{"compound": "NASICON-type AgSn2(PO4)3", "method": "r2SCAN meta-GGA", "hole mass (in the ab plane) [m_e]": 7.7, "hole mass (along c) [m_e]": 4.0}
{"compound": "monoclinic C4H5N3O4S", "space_group": "P21/c, no. 14", "method": "r2SCAN+rVV10", "hole mass (at 3° from a) [m_e]": 1.6, "hole mass (at 3° from the normal to the ab plane) [m_e]": 22, "hole mass (along b) [m_e]": 23}
{"compound": "triclinic C14H12Co3N2O12", "space_group": "P-1, no. 2", "method": "r2SCAN+rVV10", "hole mass (at 6° from [1−10]) [m_e]": 29}
{"compound": "rhombohedral CsMgAsO4", "space_group": "R-3, no. 148", "method": "r2SCAN meta-GGA", "hole mass (in the ab plane) [m_e]": 8.4, "hole mass (along c) [m_e]": 19}
{"compound": "hexagonal NaNbSe2", "space_group": "P63/mmc, no. 194", "method": "r2SCAN meta-GGA", "hole mass (in the ab plane) [m_e]": 0.87, "hole mass (along c) [m_e]": 0.57}
{"compound": "LaPtCl", "space_group": "R-3m", "method": "r2SCAN+rVV10", "hole mass (in the ab plane) [m_e]": 2.0, "hole mass (along c) [m_e]": 3.2}
{"compound": "hexagonal K6WP4", "space_group": "P63mc, no. 186", "method": "r2SCAN+rVV10", "hole mass (in the ab plane) [m_e]": 3.0, "hole mass (along c) [m_e]": 8.6}
{"compound": "Bi4V2O11", "space_group": "Cm", "method": "r2SCAN meta-GGA", "hole mass (along b) [m_e]": 1.4, "hole mass (at 16° from the normal to the ab plane) [m_e]": 4.3, "hole mass (at 16° from a) [m_e]": 9.4}
{"compound": "rhombohedral ErFe3(BO3)4", "space_group": "R32, no. 155", "method": "r2SCAN+U", "hole mass (in the ab plane) [m_e]": 3.4, "hole mass (along c) [m_e]": 4.8}
{"compound": "monoclinic Ca2MnVO6", "space_group": "P21/m, no. 11", "method": "r2SCAN+U", "hole mass (at 18° from a) [m_e]": 2.7, "hole mass (along b) [m_e]": 4.8, "hole mass (at 18° from the normal to the ab plane) [m_e]": 9.2}
{"compound": "Rb4GeS4", "space_group": "P42/nmc", "method": "r2SCAN+rVV10", "hole mass (in the ab plane) [m_e]": 7.1, "hole mass (along c) [m_e]": 13}
{"compound": "orthorhombic K5GaO4", "space_group": "Pmmn, no. 59", "method": "r2SCAN meta-GGA", "hole mass (along a) [m_e]": 8.3, "hole mass (along c) [m_e]": 9.9, "hole mass (along b) [m_e]": 17}
{"compound": "rhombohedral CaPd(CO3)2", "space_group": "R-3, no. 148", "method": "r2SCAN meta-GGA", "hole mass (in the ab plane) [m_e]": 4.2}
{"compound": "orthorhombic Ag2NiI4", "space_group": "Fmm2, no. 42", "method": "r2SCAN+U+rVV10", "hole mass (along b) [m_e]": 0.31, "hole mass (along c) [m_e]": 0.97, "hole mass (along a) [m_e]": 2.0}
{"compound": "monoclinic Rb2PbSnCl6", "space_group": "P21/c, no. 14", "method": "r2SCAN+rVV10", "hole mass (at 2° from the normal to the ab plane) [m_e]": 0.30, "hole mass (at 2° from a) [m_e]": 0.34, "hole mass (along b) [m_e]": 0.35}
{"compound": "triclinic C8H10N4O4", "space_group": "P-1, no. 2", "method": "r2SCAN+rVV10", "hole mass (at 2° from [11−1]) [m_e]": 6.7, "hole mass (at 20° from [1−10]) [m_e]": 14, "hole mass (at 26° from [011]) [m_e]": 30}